Calculations on a gallium substitutional on indium (Ga_{In}) (site 5 of 6) in In6Al2P5Sb3 in #6 (1 out of 12) with r²SCAN yield a calculated gap between filled and empty levels of 0.000 eV.